First-principles data

formula; method; energy difference for the hop (final minus initial) [eV]; energy barrier for the hop [eV]
N diffusion along Si⁴⁺–O–Si⁴⁺ in a-SiO2 (model A, crossing 2, ∠Si–O–Si = 123°); r2SCAN (VASP, on a learned potential's structure); -0.105; 0.137